DFT results

At the GGA-PBEsol level, a (100)-oriented surface of MnYSi (space group P4/nmm) (film thickness 3.9 Å) shows a mean nearest-neighbour (NN) spacing of 2.505 Å, a slab thickness between the outermost nuclei of 2.038 Å and a shortest interatomic contact of 2.369 Å.
According to GGA-PBEsol, a slab cut parallel to the (11-20) plane of Bi (ca. 9 Å thick, outermost bismuth exchanged for antimony) has a mean nearest-neighbour (NN) spacing of 2.909 Å, a thickness between the outermost atoms of 6.363 Å and a d_NN between a substituted site and the rest of the film of 2.984 Å.
At the r²SCAN+D3(BJ) level, a two-dimensional crystal of 3R-TaS2 (space group R3m) (1-layer-thick film) shows a mean nearest-neighbour (NN) spacing of 2.470 Å, a thickness between the outermost atoms of 3.104 Å and a lattice constant a of 3.328 Å.
At the GGA-PBEsol level, a (110)-oriented surface of orthorhombic tridymite (SiO2) (space group C2221) (film thickness 4.4 Å) shows a mean nearest-neighbour (NN) spacing of 1.640 Å, a slab thickness between the outermost nuclei of 2.264 Å and a shortest interatomic contact of 1.623 Å.
According to GGA-PBE, a (100)-oriented surface of Al3YN4 (space group C2/m) (film thickness 14.8 Å) has a mean nearest-neighbour (NN) spacing of 1.985 Å, a slab thickness between the outermost nuclei of 13.91 Å and a shortest interatomic contact of 1.774 Å.
According to PBE+D3(BJ), a two-dimensional crystal of Sb2SeSTe (space group P2/m) (3 layers thick) has a mean nearest-neighbour (NN) spacing of 2.792 Å, a thickness between the outermost atoms of 26.30 Å and an average interlayer distance d of 9.529 Å.
According to GGA-PBEsol, the (010) surface of TaNbAl6 (space group C2/m) (5.7 Å film) has a mean nearest-neighbour (NN) spacing of 2.693 Å, a slab thickness between the outermost nuclei of 3.877 Å and a shortest interatomic contact of 2.663 Å.
According to r2SCAN meta-GGA, a (100)-oriented surface of FeB-type HfSi (film thickness 10.3 Å) has a mean nearest-neighbour (NN) spacing of 2.545 Å, a slab thickness between the outermost nuclei of 8.637 Å and a shortest interatomic contact of 2.423 Å.
According to GGA-PBEsol, the (110) surface of MgCu (space group P4mm) (6.6 Å film) has a mean nearest-neighbour (NN) spacing of 2.560 Å, a slab thickness between the outermost nuclei of 4.700 Å and a shortest interatomic contact of 2.379 Å.
At the GGA-PBE level, a (11-20)-oriented surface of Ni2TiSrSb2 (space group R3m) (film thickness 8.6 Å) shows a mean nearest-neighbour (NN) spacing of 2.513 Å, a slab thickness between the outermost nuclei of 7.088 Å and a shortest interatomic contact of 2.236 Å.
At the GGA-PBEsol level, a (010)-oriented surface of TaLiO3 (space group Cmcm) (film thickness 11.3 Å) shows a mean nearest-neighbour (NN) spacing of 1.875 Å, a slab thickness between the outermost nuclei of 9.777 Å and a shortest interatomic contact of 1.784 Å.
At the GGA-PBEsol level, the (100) surface of Hf4CN (space group Cmmm) (7.5 Å film) shows a mean nearest-neighbour (NN) spacing of 2.213 Å, a slab thickness between the outermost nuclei of 6.449 Å and a shortest interatomic contact of 2.171 Å.
According to GGA-PBEsol, a (10-10) film of NiZnSn2 (about 7 Å thick, with Ge for the outermost Sn) has a mean nearest-neighbour (NN) spacing of 2.447 Å, a thickness between the outermost atoms of 4.717 Å and a d_NN between a substituted site and the rest of the film of 2.375 Å.
According to r2SCAN meta-GGA, the (010) surface of Pb3Sn2S5 (space group C2/m) (8.8 Å film) has a mean nearest-neighbour (NN) spacing of 2.780 Å, a slab thickness between the outermost nuclei of 5.739 Å and a shortest interatomic contact of 2.697 Å.
At the GGA-PBEsol level, the (100) surface of CaPd2Si2 (space group I4/mmm) (8.3 Å film) shows a mean nearest-neighbour (NN) spacing of 2.518 Å, a slab thickness between the outermost nuclei of 6.454 Å and a shortest interatomic contact of 2.369 Å.
According to rev-vdW-DF2, a sheet of SnCuO2 (space group Cm) (1 layer) has a mean nearest-neighbour (NN) spacing of 1.962 Å, a thickness between the outermost atoms of 6.405 Å, a lattice constant a of 4.201 Å and a unit-cell parameter b of 5.888 Å.
At the rev-vdW-DF2 level, a sheet of TlI (space group Cmcm) (3 layers) shows a mean nearest-neighbour (NN) spacing of 3.313 Å, a thickness between the outermost atoms of 16.52 Å and an average interlayer distance d of 6.459 Å.
According to GGA-PBEsol, a (100)-oriented surface of ordered Hf0.5Ti0.5O2 (space group C2/m) (film thickness 5.0 Å) has a mean nearest-neighbour (NN) spacing of 1.940 Å, a slab thickness between the outermost nuclei of 3.442 Å and a shortest interatomic contact of 1.875 Å.
At the GGA-PBE level, a (001)-oriented surface of Cu5Ni (space group P2/m) (film thickness 6.2 Å) shows a mean nearest-neighbour (NN) spacing of 2.524 Å, a slab thickness between the outermost nuclei of 4.133 Å and a shortest interatomic contact of 2.515 Å.
At the GGA-PBEsol level, a slab cut parallel to the (11-20) plane of NiTe (ca. 8 Å thick, outermost tellurium exchanged for selenium) shows a mean nearest-neighbour (NN) spacing of 2.440 Å, a thickness between the outermost atoms of 5.676 Å and a d_NN between a substituted site and the rest of the film of 2.358 Å.
According to GGA-PBEsol, a (10-10)-oriented surface of Ca2SrF6 (space group P-3m1) (film thickness 13.6 Å) has a mean nearest-neighbour (NN) spacing of 2.285 Å, a slab thickness between the outermost nuclei of 12.73 Å and a shortest interatomic contact of 2.081 Å.
At the PBE+D3(BJ) level, a two-dimensional crystal of AlInS3 (space group Cm) (3 layers thick) shows a mean nearest-neighbour (NN) spacing of 2.398 Å, a thickness between the outermost atoms of 23.76 Å and an average interlayer distance d of 8.930 Å.
According to PBE+D3(BJ), a two-dimensional crystal of ordered MoSe0.5Te1.5 (space group Pm) (1-layer-thick film) has a mean nearest-neighbour (NN) spacing of 2.659 Å, a thickness between the outermost atoms of 10.45 Å, a lattice constant a of 3.398 Å and a unit-cell parameter b of 6.222 Å.
According to r2SCAN meta-GGA, a (11-20)-oriented surface of HgKAs (space group P63/mmc) (film thickness 6.8 Å) has a mean nearest-neighbour (NN) spacing of 2.807 Å, a slab thickness between the outermost nuclei of 5.013 Å and a shortest interatomic contact of 2.511 Å.
According to GGA-PBE, the (010) surface of MgZnO2 (space group C2/m) (6.1 Å film) has a mean nearest-neighbour (NN) spacing of 2.006 Å, a slab thickness between the outermost nuclei of 4.830 Å and a shortest interatomic contact of 1.970 Å.
At the GGA-PBE level, the (110) surface of Pd (space group Fm-3m) (4.2 Å film) shows a mean nearest-neighbour (NN) spacing of 2.681 Å, a slab thickness between the outermost nuclei of 2.646 Å and a shortest interatomic contact of 2.646 Å.
At the GGA-PBEsol level, the (110) surface of anatase-type ZrO2 (space group I41/amd) (5.7 Å film) shows a mean nearest-neighbour (NN) spacing of 1.961 Å, a slab thickness between the outermost nuclei of 4.595 Å and a shortest interatomic contact of 1.939 Å.
According to GGA-PBEsol, a (11-20)-oriented surface of Ga2InSb2As (space group P3m1) (film thickness 6.5 Å) has a mean nearest-neighbour (NN) spacing of 2.596 Å, a slab thickness between the outermost nuclei of 5.233 Å and a shortest interatomic contact of 2.465 Å.
According to GGA-PBE, a (010)-oriented surface of NiZr2P (space group P21/m) (film thickness 5.5 Å) has a mean nearest-neighbour (NN) spacing of 2.464 Å, a slab thickness between the outermost nuclei of 3.762 Å and a shortest interatomic contact of 2.335 Å.
At the GGA-PBEsol level, a (10-10)-oriented surface of hexagonal ReB2 (film thickness 10.0 Å) shows a mean nearest-neighbour (NN) spacing of 1.913 Å, a slab thickness between the outermost nuclei of 8.060 Å and a shortest interatomic contact of 1.720 Å.
At the rev-vdW-DF2 level, a sheet of CrPI (space group R3m) (3 layers) shows a mean nearest-neighbour (NN) spacing of 2.502 Å, a thickness between the outermost atoms of 15.38 Å and an average interlayer distance d of 6.151 Å.
According to rev-vdW-DF2, a two-dimensional crystal of Ge2SbAlS5 (space group P3m1) (1-layer-thick film) has a mean nearest-neighbour (NN) spacing of 2.600 Å, a thickness between the outermost atoms of 12.41 Å and a lattice constant a of 3.738 Å.